{"formula": "adsorbate-free β-Ga₂O₃(010)", "case": "surface Ga atom (bonded to 4 O; 0.7 Å below the adsorbate-free surface's top heavy atom) beside reacted H2S (split into SH (on Ga) and H (on O)), coverage 0.73 per nm²", "xc": "r²SCAN on r²SCAN+rVV10 geometries", "remark": "the surface is metastable, as it has a lower form; other products may be lower", "ground-state Bader charge of Ga [e]": 1.87, "net Bader charge of the core-ionized gallium atom, core-hole charge included [e]": 2.23}